| Crystal | Space group | Case | Method | Remark | Surface energy per unit area [J/m²] |
|---|---|---|---|---|---|
| MoTi5 (110) surface | P-1 | film 7.9 angstroms in thickness | DFT (LDA) | doubtful: it includes the strain energy of another functional's geometry | 2.54 |